First-principles data

HSE06 on r2SCAN+rVV10 geometries run on a free-standing (010) film of 6 cation layers cut from polar orthorhombic (Pca21) HfO2, polar axis c, with 2 NH3 taken up on each face per 26 Å² cell (remark: not checked against measurements; the lowest empty level may be a vacuum state; sensitive to the arrangement of H; the k-mesh can miss a band edge) finished: mean of the top- and bottom-surface EAs = 0.65 eV, calculated band gap (counting any surface states) = 4.8 eV